crystal & symmetry & method & volume-normalized absorption cross section of a small nanosphere in water (400–700 nm) [μm²/μm³] & volume-normalized absorption cross section of a small nanosphere in water (700–1350 nm) [μm²/μm³] \\
\hline
Mg6PdGa2 & P-62m & DFT (r2SCAN) & 9.8 & 2.7 \\
HfCu4Be & R3m & DFT (r2SCAN) & 14 & 2.0 \\
ZrIrSi & Pnma & DFT (r2SCAN) & 11 & 3.5 \\
Pd5AuAl3 & P63/mcm & DFT (r2SCAN) & 28 & 3.6 \\
La3Mg3PtIn2 & P-62m & DFT (r2SCAN) & 22 & 6.2 \\
Ba4AsSBr2 & P2/m & r2SCAN+rVV10 & 6.8 & 18 \\
Zr5Zn4In & P4/mmm & DFT (r2SCAN) & 13 & 4.7 \\
Ti2Pd2Cu2InGa & P-4m2 & DFT (r2SCAN) & 12 & 5.6 \\
LaYPdAg & Amm2 & DFT (r2SCAN) & 24 & 7.9 \\
Mg3PdAu4 & P4/mmm & DFT (r2SCAN) & 20 & 2.6 \\
AgMgSe2 & P4/mmm & DFT (r2SCAN) & 24 & 23 \\
Ba6Au5 & Immm & DFT (r2SCAN) & 38 & 11 \\
EuIr2Ge2 & I4/mmm & DFT (r2SCAN) & 16 & 6.1 \\
TaPdPt4 & C2/m & DFT (r2SCAN) & 8.7 & 3.9 \\
LaRu2Al3 & Cmcm & DFT (r2SCAN) & 23 & 5.9 \\
Co2AuSi4 & R-3m & DFT (r2SCAN) & 17 & 5.5 \\
DyZnTl & P63/mmc & DFT (r2SCAN) & 16 & 5.5 \\
ordered VMnFeGe0.5Si0.5 & P-4m2 & DFT (r2SCAN) & 5.3 & 0.84 \\
Sc4Pd2Ag & R-3m & DFT (r2SCAN) & 25 & 8.1 \\
Y3Pt2AuZn3 & P-62m & DFT (r2SCAN) & 19 & 5.9 \\
Ni4Ir2GaSi & P-4m2 & DFT (r2SCAN) & 14 & 4.1 \\
Hf2CuAl3 & R-3m & DFT (r2SCAN) & 13 & 5.9 \\
C15 LaMg2 & Fd-3m & DFT (r2SCAN) & 24 & 4.5 \\
Hf2ZnN & P63/mmc & DFT (r2SCAN) & 16 & 5.4 \\
ordered Hf0.5Zr2.5Si2 & P4/m & DFT (r2SCAN) & 14 & 6.0 \\
Ag6Te2Se & C2/m & DFT (r2SCAN) & 11 & 3.9 \\
Ti3NiC & Cmcm & DFT (r2SCAN) & 15 & 4.6 \\
ScPd2ZnGa2 & P-3m1 & DFT (r2SCAN) & 23 & 4.9 \\
CaMg14Hf & P-6m2 & DFT (r2SCAN) & 13 & 2.5 \\
SrCuAu4Sn2 & R-3m & DFT (r2SCAN) & 18 & 2.8 \\
Ca3Pd8Zn & R3m & DFT (r2SCAN) & 21 & 4.5 \\
Ca3Pd4In2 & C2/m & DFT (r2SCAN) & 32 & 7.1 \\